Calculated properties

When AcTeBr (Pmmn) is calculated with HSE, the computed direct band gap is 3.00 eV.

When Mg2Al2Se5 (P-3m1) is calculated with optB86b-vdW, the total magnetic moment per atom is 0.00 Bohr magnetons per atom.

We ran r²SCAN+rVV10 on GaZr2GeTe2 (P-4m2) and found that its total magnetic moment per atom is 0.00 Bohr magnetons per atom.

We ran r²SCAN on double perovskite Ba2LuTaO6 and found that its calculated density is 8.19 g/cc, its decomposition energy (negative if stable) is -100 meV/atom and its cohesive energy (E_coh) is 6.83 eV per atom.